Calculations on a (100) slab of NiFe (P4/nmm, No. 129) (film thickness 7.3 Å) with DFT (PBEsol) yield an average nearest-neighbor distance of 2.389 Å, a film thickness measured between the outermost atomic centers of 5.994 Å and a closest atom–atom distance of 2.370 Å.